According to r2SCAN molecular dynamics, the recoil ejection of Si(OH) from the surface of Si(111), with one OH on each top Si atom (COM kick to Si(OH) along the outward normal, E_recoil = 7.871 eV, 3 Si-Si bonds to slab, group's Si at depth 2.15 Å from topmost atom, A_cell = 1.15 nm², T = 0 K, one run) has a gain in potential energy (at 113.8 fs) of 6.68 eV.
At the r2SCAN molecular dynamics level, one impact of a neutral 25 eV He atom on pristine W(100) (normally incident, aimed 1.65 Å from one top-layer W atom and 1.80 Å from another, substrate temperature 0 K, depths relative to the highest substrate atom, negative above it) (remark: one trajectory, not a mean) shows a gain in potential energy (at 80.1 fs) of 1.72 eV.
At the r2SCAN molecular dynamics level, one impact of a neutral 6.8 eV Xe atom on bare Pt(111) (incident at 45° from the normal, on a line that passes 1.37 Å from Pt at the top and 0.74 Å from Pt at the top, slab at 0 K, depths below the host's highest atom, negative above it) (remark: one trajectory, not a mean) shows a gain in potential energy (at 113.1 fs) of 2.63 eV, a gain in potential energy (at 136.5 fs) of 1.54 eV, a gain in potential energy (at 191 fs) of 1.48 eV, a gain in potential energy (at 243.1 fs) of 1.52 eV, a gain in potential energy (at 295.3 fs) of 1.28 eV and a gain in potential energy (at 347.7 fs) of 1.01 eV.